Calculated properties

According to HSE, Si-on-C substitution near the interface of a nitrided SiO$_2$ layer on 4H-SiC(11$\bar{2}$0) (on the 4H-SiC side, 6.8 Å from interface 2, site with 4 Si nearest neighbors) (remark: one site in one model; one charge is only metastable; this method missed its lab check) has an E(+2/+1) − E$_V$ in terms of the 4H-SiC valence band edge of -0.12 eV, a +2/+1 transition level below the CBM of 4H-SiC of 3.26 eV, a trap energy E$_T$ − E$_V$ for the +2/+1 transition, with respect to the a-SiO$_2$ valence band of 2.47 eV and a (+2/+1) charge transition level below the CBM of amorphous SiO$_2$ of 5.00 eV.